First-principles data

* Ga$_4$BAs$_3$Sb$_2$ (R3m, no. 160): HSE06 computed band gap E$_g$ 0.0 eV
* Y$_2$LuGaN (P4/mmm, no. 123), constrained to the Y$_2$ScGaN lattice: HSE06 computed band gap E$_g$ 0.0 eV
* CrB$_2$ (R$\bar{3}$m, no. 166): HSE06 computed band gap E$_g$ 0.0 eV; vs measured: CrB2 (P6/mmm): band gap 0 eV (a metal, no gap)
* ordered Mg$_{0.5}$Zn$_{0.5}$Se$_{0.25}$Te$_{0.75}$ (P$\bar{4}$m2, no. 115), constrained to the Cd$_2$Zn$_2$SeTe$_3$ lattice: PBE0 computed band gap E$_g$ 3.1 eV
* Cs$_2$SrMgI$_2$Br$_4$ (I4/mmm, no. 139): HSE06 computed band gap E$_g$ 4.8 eV
* Ba$_4$S$_3$O (C2/m, no. 12): DD-PBE0 computed band gap E$_g$ 3.4 eV
* AgRuGa (Pmmm): SOGGA computed band gap E$_g$ 0.0 eV
* Sc$_2$IrCu (Fm$\bar{3}$m, no. 225), biaxial ε$_∥$ = +0.8%, (110) plane: HSE06 computed band gap E$_g$ 0.0 eV
* Nb$_3$AlC$_2$ (P6$_3$/mmc, no. 194): HSE06 computed band gap E$_g$ 0.0 eV
* ScZn2 (Cmmm): r²SCAN+D3(BJ)-ATM computed band gap E$_g$ 0.0 eV
* Si (C2/m, no. 12), (001) plane strained biaxially by +4.5%, remaining dimensions unchanged: B3LYP computed band gap E$_g$ 1.3 eV; vs measured: unstrained Si (diamond-type): band gap 1.1 eV (indirect)
* Hg$_2$Pb$_5$S$_4$Se$_3$ (R3m, no. 160): HISS computed band gap E$_g$ 1.3 eV